Calculated properties

reaction Mo(CH2CHCH2)Cp(CO)2* → Mo(cyclo[CCHCHCHCH])(CH2CHCH2)(CO)2* + H* on Mo(321) precovered with 10.8 O per nm², 1.67 nm² cell by r²SCAN+rVV10//rev-vdW-DF2 (remark: the same calculation in rev-vdW-DF2 missed its lab check on clean surfaces' barriers; the barrier may be far too high, as the path may not begin at the reactant's lowest pose; the clean surface was searched harder than the layer; it binds differently on the clean surface) → transition-state destabilisation relative to the clean surface, both energies referenced to the gas (positive = less stable) 5.21 eV
dissociation step *Ru(CO)4 → *Ru(CO)3 + *CO on O/Ru(0001) with 5.9 O atoms per nm² already on the surface, 1.02 nm² cell by optB88-vdW//rev-vdW-DF2 (remark: the same calculation in rev-vdW-DF2 missed its lab check on clean surfaces' barriers; the layer rearranges into a higher form than its reference, and a lower one may exist; the clean surface's value is doubtful) → transition-state destabilisation relative to the clean surface, both energies referenced to the gas (positive = less stable) 1.06 eV
the reaction Rh(EtCp)(cod)* → Rh(EtCp)* + cod* on Rh(211) precovered with 11.2 H per nm², 1.78 nm² cell, cod: 1,5-cyclooctadiene by r²SCAN+rVV10//rev-vdW-DF2 (remark: the same calculation in rev-vdW-DF2 missed its lab check on clean surfaces' barriers; the barrier may be too high, as the path starts above the reactants' lowest state; a lower path, on which other bonds change too, may exist; the clean surface was searched harder than the layer; DFT didn't follow the whole path; the slab's lower magnetic state isn't used; the clean surface's value is doubtful; it binds differently on the clean surface) → transition-state destabilisation relative to the clean surface, both energies referenced to the gas (positive = less stable) 1.93 eV
the reaction HCOOH* → CHOH* + O* on Ir(211) precovered with 1.6 acac per nm², 1.82 nm² cell, acac: acetylacetonate by optB88-vdW//rev-vdW-DF2 (remark: the same calculation in rev-vdW-DF2 missed its lab check on clean surfaces' barriers; the layer has a lower arrangement that the search missed; counts from the reactant's rearranged layer; the top may be too high, as its layer is in a higher form than the reactant's; the search may have missed a lower arrangement of the layer; the clean surface's cell may differ in width) → transition-state destabilisation relative to the clean surface, both energies referenced to the gas (positive = less stable) 0.15 eV